When WHfS3Se [P3m1, #156] (fixed WTiS3Se cell) is calculated with rev-vdW-DF2, the mean nearest-neighbour (NN) spacing is 2.480 Å and the mean Hf-site bond distance (CN = 6) is 2.486 Å. We ran PBEsol on HgCd3S2Te2 [P3m1] (on the lattice of HgZn3S2Te2) and found that its mean nearest-neighbour (NN) spacing is 2.491 Å and its mean Cd-site bond distance (CN = 4) is 2.564 Å. We ran PBEsol on TaSiC2 [P3m1] (+1.5% shear strain between [11-20] and [1-100]) and found that its mean nearest-neighbour (NN) spacing is 1.952 Å, its minimum first-shell coordination distance d_min of Ta is 2.045 Å and its distance from tantalum to the furthest atom in its first coordination sphere is 2.161 Å. When La3FeAl2O9 [P4/mmm, #123] (under biaxial strain of +2.4% in the (001) plane, other dimensions fixed) is calculated with PBEsol, the mean nearest-neighbour (NN) spacing is 2.069 Å, the minimum first-shell coordination distance d_min of Al is 1.877 Å and the distance from aluminum to the furthest atom in its first coordination sphere is 1.932 Å.